| compound | system | theory | remark | ML thickness (top atom of uncoated substrate to top atom of film, leaving out H) [Å] |
|---|---|---|---|---|
| bare Ru(0001) | ordered monolayer of the thiol C11H22S (R-SH → RS* + ½ H2, R = undec-10-enyl), 5.29 molecules per nm², 1 per cell | rev-vdW-DF2 | this kind of calculation missed its lab check | 15.7 |
| Si(100)-(2×1), with one H on each dimer atom | ordered monolayer of the alkene C12H7F17 (Si-H* + R-CH=CH2 → Si-CH2CH2R*, R = 1H,1H,2H,2H-perfluorodecyl), 3.38 molecules per nm², 2 per cell | rev-vdW-DF2 | this kind of calculation missed its lab check | 14.0 |
| bare Cu(100) substrate | ordered monolayer of the carboxylic acid C3H6O2 (R-COOH → RCOO* + ½ H2, R = ethyl), packing density 3.94 molecules/nm², 1 per supercell | rev-vdW-DF2 | this kind of calculation missed its lab check | 3.7 |
| α-cristobalite SiO2(101) with 4.9 single silanols per nm² | ordered monolayer of the aminosilane C15H35NOSi (O-H* + R-SiMe2(NMe2) → O-SiMe2R* + HNMe2, R = 11-hydroxyundecyl), 2.45 molecules per nm², 2 per cell | rev-vdW-DF2 | this kind of calculation missed its lab check | 8.9 |